MoCl$_{5}$* → MoCl$_{4}$* + Cl* on the Si-terminated tetragonal MoSi$_{2}$(112) surface with 3.2 N(CH$_{3}$)$_{2}$/nm² preadsorbed, 1.24 nm² surface supercell by harmonic transition-state theory on optB88-vdW//rev-vdW-DF2 (remark: the same calculation in rev-vdW-DF2 missed its lab check on clean surfaces' barriers; may be too fast, as any rise to the separated fragments isn't counted) -> log10 of the forward rate constant in s⁻¹ (200 °C) 9.5, log10 of the forward rate constant in s⁻¹ (300 °C) 10.1, log10 of the forward rate constant in s⁻¹ (400 °C) 10.5, log10 of the reaction probability per collision from the gas (300 °C, if the layer doesn't block it) 0.0
amorphous InGaZnO4, reaction In-O + HF → In-F + H-O of one molecule with one In-O bond, at one 2.13 Å bond picked as typical, with the attacked In bonded to 6 O, and the leaving O to 1 Ga and 2 In at angles of 98° and 136° to the bond by r2SCAN+rVV10 (remark: a learned potential made the glass; other bonds change too; the molecule falls apart with no barrier; the attacked bond doesn't fully break) -> zero-point correction to the reaction energy (from the free gas and the empty glass) 0.10 eV
B diffusion along the Σ13 symmetric tilt grain boundary of bcc W with boundary plane (431) and tilt axis [$\bar{1}$11] by r²SCAN (remark: this method missed its lab check) -> migration barrier of the interstitial B (along [-111]) 0.95 eV, migration barrier of the interstitial B (along [2-57]) 3.20 eV
monoclinic ZrO$_{2}$, fluorine-calcium pair (F$_{\mathrm{O}}$–Ca$_{\mathrm{Zr}}$), charge 0, spin 1/2, on the O site with 3 Zr at a mean 2.09 Å, about C1 symmetry, nucleus: O with 1 O at 2.13 Å and 4 Zr at 2.22 to 2.35 Å, 2.13 Å from the atom with the most spin by r2SCAN on HSE06 geometries (remark: this charge is never the stable one) -> quadrupole coupling eQVzz/h of ¹⁷O -5.68 MHz, net spin on the atom (in its Voronoi cell) 0.360 electrons
short-circuited Pt(111)/wurtzite Al$_{0.67}$Sc$_{0.33}$N(0001)/Pt(111) capacitor, 8 cation planes thick, ordered alloy with zigzag chains of the rarer cation, fcc Pt strained to fit the film, abrupt single-domain model, polarized from bottom to top, with one added N atom in the layer of cation plane 2 from the bottom, one per 55 Å², neutral cell, planes counted from the interface that the polarization points away from by r2SCAN+rVV10 (remark: not checked against measurements) -> out-of-plane polar cation-anion offset in cation plane 1 0.46 Å, out-of-plane polar cation-anion offset in cation plane 2 0.68 Å, out-of-plane polar cation-anion offset in cation plane 3 0.51 Å, out-of-plane polar cation-anion offset in cation plane 4 0.50 Å, out-of-plane polar cation-anion offset in cation plane 5 0.50 Å, out-of-plane polar cation-anion offset in cation plane 6 0.50 Å
hydroxylated monoclinic HfO$_{2}$ ($\bar{1}$11) facet with 2.3 terminal OH and 2.3 μ-OH groups per nm², surface Hf atom (bonded to 6 O, and to N of the adsorbate; 1.8 Å below the adsorbate-free surface's top heavy atom; one of 2 alike) beside the adsorbed product of the step O-H* + Sb(NMe2)3 → O-Sb(NMe2)2* + HNMe2, θ = 0.76 nm⁻² by r2SCAN ΔSCF on r2SCAN+rVV10 geometries (remark: its lab check passed, but had no case like this; the product may have lower forms; less sure for a transition metal in a compound) -> initial-state part of the Hf 4f7/2 shift (relative to the substrate's own line) -0.01 eV
Mo(110)/monoclinic HfO$_{2}$(010)/Mo(110) with an excess of 5.6 O atoms nm⁻², O atom (bonded to 4 Hf at 2.12 to 2.21 Å; 2.6 Å from the defect's centre; 4.2 Å into the monoclinic HfO2(010) from the electrode's outer plane) at N on O's site (4.5 Å into the monoclinic HfO2(010) from the electrode's outer plane) in a stack by PBEsol ΔSCF on r2SCAN geometries (remark: atoms' shifts narrowly missed their lab check; one small model of the interface; the oxide's binding energies are probably too high) -> core-level O 1s binding energy (from the Fermi level, calibrated to one measured line) 531.29 eV
β-Si$_{3}$N$_{4}$(0001) (NH$_{2}$: 6.0 nm⁻², NH: 6.0 nm⁻²), etch step (*N)2(*NH)SiBr + H2O(g) → (*N)2(*NH)Si(OH) + HBr(g) (H2O replacing Br), 1.50 nm² supercell by rev-vdW-DF2//r2SCAN+rVV10 (remark: not checked against measurements; a better way to the gas may need less) -> desorption energy of the gaseous product 0.44 eV
additional O atom in a-Ta$_{39}$Al$_{14}$N$_{47}$, mean across supercells by r²SCAN (remark: not checked against measurements; a lower path may have been missed; an unconverged hop may be higher; a learned potential made the glass) -> zero-point correction to the activation energy of permeation (from triplet O2 gas) 0.02 eV
aqueous cleavage of the Si-O bond of Si(OH)2-O in the ring Si(OH)2O(SiH2O)3 (a cluster model of SiO2) by HF with HCl, extra explicit H2O: 3, etchant: 1 mol/L, preassociated, mechanism: associative by LC-ωPBE-D3(BJ)/SMD//B3LYP-D4 (remark: this method missed its lab check) -> Gibbs energy of the reactant complex relative to the separated reactants (25 °C) 21.8 kJ/mol, Gibbs energy of the first transition state relative to the separated reactants (Si-F forms and 3 H transfers, 25 °C) 58.4 kJ/mol, Gibbs energy of the first intermediate relative to the separated reactants (adduct, 25 °C) 22.7 kJ/mol, Gibbs energy of the second transition state relative to the separated reactants (H transfer, 25 °C) 55.5 kJ/mol, Gibbs energy of the second intermediate relative to the separated reactants (adduct, 25 °C) 45.0 kJ/mol, Gibbs energy of the third intermediate relative to the separated reactants (adduct, 25 °C) 44.4 kJ/mol
(100) LiF, ligand transfer F* + CH3COOH → CH3COO* + HF, which hands CH3COO to a top Li atom (originally bonded to 5 F), surface unit cell of 1.18 nm² by HSE06-D3(BJ)//r2SCAN+rVV10 (remark: not checked against measurements) -> adsorption energy before reaction (negative if bound) -0.69 eV
β-Ga$_{2}$O$_{3}$ (C2/m, monoclinic), sulfur-on-oxygen substitution, on O bonded to 3 Ga at 1.91 Å on average, magnetization 1 μB per cell at charge +1 and 0 μB per cell at charge 0 by DD-r2SCAN + one-dimensional multiphonon theory with HSE06 coupling (remark: one charge is never the lowest (negative U); the host also self-traps holes; such values missed their lab check badly, and real capture can be far faster) -> direct multiphonon capture cross-section at 300 K (hole capture at charge 0) 4.2e-16 cm²
h-BN (P63/mmc), O on N's site, net spin 0 μB at charge +1 and 1 μB at charge 0 by HISS + one-dimensional multiphonon theory with HSE06 coupling (remark: the carrier changes its orbital on the way; from an extrapolated curve; near or past the s-wave limit, so it only shows fast capture; such values missed their lab check badly, and real capture can be far faster) -> direct multiphonon capture cross-section at 300 K (electron capture at charge +1) 7.8e-13 cm²
a-InGaO (In:Ga = 1:5), O atom (bonded to 3 Ga; 3.36 Å from the defect) at interstitial H (charge -1; as a hydroxyl; nearest metals Ga at 2.4 Å, Ga at 2.5 Å, In at 2.6 Å, Ga at 3.0 Å and Ga at 3.1 Å) by r²SCAN (remark: not checked against measurements; a learned potential made the glass; metals trap two of the electrons, and in HSE06 such forms are almost never as stable as charge +1; without the cell's charged background, about 0.2 eV higher per unit of positive charge; with the core hole its sign may differ) -> initial-state O 1s binding-energy shift (relative to its element's mean in the defect-free film) -0.14 eV, initial-state O 1s binding-energy shift (relative to the same atom without the defect) 0.05 eV
the reaction SiH2SiH* → SiH2* + SiH* on Co/Si-terminated CoSi2(110) by rev-vdW-DF2 (remark: not checked against measurements) -> reaction energy (each species adsorbed separately) 0.08 eV
gaseous SiI, name: iodosilylidyne radical by binary-encounter-Bethe (BEB) theory on G0W0 levels//ωB97X-D3(BJ) (remark: not checked against measurements) -> total electron-impact ionization cross section at 50 eV 10.0 Å², total electron-impact ionization cross section at 70 eV 9.58 Å², total electron-impact ionization cross section at 100 eV 8.57 Å², total electron-impact ionization cross section at 200 eV 6.03 Å², total electron-impact ionization cross section at 500 eV 3.23 Å², total electron-impact ionization cross section at 1000 eV 1.89 Å²
gas-phase reaction Y(OMe)3 + H2O → Y(OH)(OMe)2 + MeOH by PBE0-D3(BJ) (remark: not checked against measurements; the saddle lies below the separated products; the reactants first form a complex; the barrier from the reactants' complex may be much higher) -> activation entropy at 298 K and 1 bar (one step, from separated reactants) -140 J/(mol K)
intermetallic ScAl (Pm$\bar{3}$m, cubic), free-standing (110) slab, 3.1 nm thick,, 13-atomic-layer film with current flowing along [001] at 300 K by PBEsol on rescaled r2SCAN geometries (remark: not checked against measurements) -> ballistic conductance per width 15.4 G₀/nm, ballistic conductance per cross-sectional area 0.388 ×10¹⁵ S/m², ratio to the bulk's ballistic conductance per area 1.04, ratio to the bulk's conductivity (at the same constant relaxation time) 0.942
amorphous indium gallium zinc oxide with an atomic ratio of In:Ga:Zn = 2:3:1, O atom (bonded to 1 In and 2 Ga; 3.83 Å from the defect) (the higher in coupling of 2 such) at interstitial H (charge +1; as a hydroxyl; nearest metals Ga at 2.5 Å, In at 2.6 Å, In at 2.6 Å, In at 2.8 Å and Zn at 3.2 Å) by LAK on r2SCAN geometries (remark: such values missed their lab check; a learned potential made the glass; includes a lasting rearrangement of the glass) -> quadrupole coupling C_Q of ¹⁷O 5.07 MHz
aqueous cleavage of the Si-O bond of Si(OH)2-O in the ring Si(OH)2O(SiH2O)2 (a cluster model of strained SiO2) by HF2⁻ with NH4⁺, extra explicit H2O: 3, etchant: 1 mol/L, preassociated, mechanism: associative by ωB97M-V/SMD//B3LYP-D4 (remark: this method missed its lab check) -> electronic energy of the reactant complex relative to the separated reactants -51.0 kJ/mol, electronic energy of the first transition state relative to the separated reactants (Si-F forms and H transfer) -30.5 kJ/mol, electronic energy of the intermediate relative to the separated reactants (adduct) -40.6 kJ/mol, electronic energy of the second transition state relative to the separated reactants (Si-O breaks and 2 H transfers) -17.4 kJ/mol, electronic energy of the product complex relative to the separated reactants -66.4 kJ/mol
a-InZnO (In:Zn = 1:3), O atom (bonded to 1 In and 3 Zn; 2.41 Å from the defect) at an O vacancy with one H 3.2 Å away (charge -1; as H on metal; the missing O was bonded to 4 Zn; the metals nearest to the vacant site are Zn at 1.5 Å, Zn at 1.6 Å, Zn at 2.0 Å, Zn at 2.7 Å and Zn at 3.2 Å) by r²SCAN (remark: such values missed their lab check; a learned potential made the glass; it may ionize in a larger cell; metals trap two of the electrons, and in HSE06 such forms are almost never as stable as charge +1) -> quadrupole coupling C_Q of ¹⁷O -2.12 MHz, field-gradient asymmetry η 0.63
CH$_{3}$CHI on F-precovered Mo(110) (10.7 F/nm²), 1.12 nm² surface supercell by rev-vdW-DF2 (remark: this method missed its lab check on clean surfaces; the layer rearranges into a higher form than its reference, and a lower one may exist; an adsorbed state may be short-lived; the layer has a lower arrangement that the search missed) -> formation energy (against CH4(g), HI(g) and H2(g)) 0.90 eV
K interstitial in a-Ni$_{55}$W$_{45}$, largest interstitial voids as initial sites, relaxed, arithmetic mean over sites by PBEsol on r2SCAN geometries (remark: not checked against measurements; a learned potential made the glass) -> solution energy (against bulk K) 5.38 eV
reaction Ir(EtCp)(chd)* → Ir(EtCp)* + chd* on Ir(111) precovered with 3.7 NH per nm², 1.61 nm² cell, chd: 1,3-cyclohexadiene by harmonic transition-state theory on RPBE//rev-vdW-DF2 (remark: the layer has a lower arrangement that the search missed; the search may have missed a lower arrangement of the layer; DFT didn't follow the whole path; may be too fast, as any rise to the separated fragments isn't counted; the reactant is unbound in this method, so this means little) -> log10 of the forward rate constant in s⁻¹ (200 °C) -4.3, log10 of the forward rate constant in s⁻¹ (300 °C) -1.2, log10 of the forward rate constant in s⁻¹ (400 °C) 1.1
Zr$_{2}$Al$_{2}$O$_{7}$ glass, one triplet O2 molecule, most stable site in a single supercell, center 0.97 Å from the nearest unperturbed host atom, shortest guest–host distance d(O–Al) = 2.00 Å, static by r2SCAN+rVV10 (remark: a learned potential made the glass; bonds of the glass change; the search can miss sites where the gas takes an electron or reacts) -> harmonic wavenumber of the guest with the glass held still (highest mode) 1480 cm-1, harmonic wavenumber of the guest with the glass held still (2nd highest mode) 350 cm-1, harmonic wavenumber of the guest with the glass held still (3rd highest mode) 310 cm-1, harmonic wavenumber of the guest with the glass held still (4th highest mode) 260 cm-1, harmonic wavenumber of the guest with the glass held still (5th highest mode) 210 cm-1, harmonic wavenumber of the guest with the glass held still (6th highest mode) 160 cm-1
bare (111)-oriented nickel surface, ordered monolayer of the sulfonic acid C12H26O3S (R-SO3H → RSO3* + ½ H2, R = dodecyl), 3.85 molecules/nm², 1 per cell by rev-vdW-DF2 (remark: not checked against measurements; uncertain by about 0.2 μB) -> change in the ferromagnetic slab's spin moment on coating 0.2 μB per molecule
amorphous In-Ga oxide (In:Ga = 2:1), O atom (bonded to 4 In; 3.27 Å from the defect) at two interstitial H from a split H2 (charge 0; as one H on metal and a hydroxyl; the metals nearest to either H are In at 1.8 Å, Ga at 2.6 Å, In at 2.7 Å, In at 2.7 Å and In at 2.8 Å) by HSE06 on r2SCAN geometries (remark: such values missed their lab check; a learned potential made the glass) -> quadrupole coupling C_Q of ¹⁷O 3.26 MHz
α-cristobalite SiO$_{2}$(101) surface with 4.9 single silanol groups per nm², C atom (in C8H19MoN2S; bonded to 3 H and C; one of 6 alike) of the adsorbed product of the step O-Mo(NtBu)2(NMe2)* + H2S → O-Mo(NtBu)2(SH)* + HNMe2 (earlier: Mo(NtBu)2(NMe2)2 binds at O-H and loses NMe2 as HNMe2), θ = 0.61 nm⁻² by r2SCAN+rVV10 (remark: the product may have lower forms) -> bond length C-H 1.09 Å, bond length C-C 1.53 Å, height above the adsorbate-free surface's top heavy atom 3.0 Å
the reaction Si3H8* → SiH3SiH2* + SiH3* on Si-terminated tetragonal WSi2(112) precovered with 9.6 CO per nm², 1.24 nm² cell by optB88-vdW//rev-vdW-DF2 (remark: the same calculation in rev-vdW-DF2 missed its lab check on clean surfaces' barriers; the surface itself rearranges; the layer rearranges into a lower form than its reference; an adsorbed state may be short-lived; the layer has a lower arrangement that the search missed; counts from the reactant's rearranged layer; the search may have missed a lower arrangement of the layer; may include a further rebuilding of the surface; the layer is metastable; a lower path may have been missed; no saddle, and the path may rise further) -> energy of the proposed path's top above the separately adsorbed products 3.13 eV
GaN (gallium nitride), tantalum interstitial defect, μ$_{tot}$(q = +4) = 1 μB, μ$_{tot}$(q = +3) = 0 μB, q = +4 in a metastable atomic configuration by HSE (remark: the same atoms are lower as another defect; an unsure charge correction) -> mass-weighted displacement ΔQ between the charge states (+4/+3) 2.54 amu^½ Å, largest displacement of an atom between the charge states (+4/+3) 0.14 Å
a-GaZnO (Ga:Zn = 1:1), O atom (bonded to 2 Ga and 1 Zn; 3.08 Å from the defect) at an O vacancy holding one H (charge -1; as H on metal; the missing O was bonded to 1 Ga and 2 Zn; nearest metals Ga at 1.7 Å, Zn at 2.0 Å, Zn at 2.3 Å, Zn at 2.8 Å and Ga at 3.6 Å) by HSE06 on r2SCAN geometries (remark: such values missed their lab check; a learned potential made the glass; it may ionize in a larger cell; metals trap two of the electrons) -> quadrupole coupling C_Q of ¹⁷O 5.11 MHz
Mg$_{3}$CdTe$_{4}$ (magnesium cadmium telluride) (P$\bar{4}$3m, cubic), potassium interstitial defect, chemically ordered alloy by r2SCAN+rVV10 (remark: the guest may have taken a host atom's site; this charge state isn't settled) -> distance from the K atom to its nearest neighbour, Te (charge -1) 3.15 Å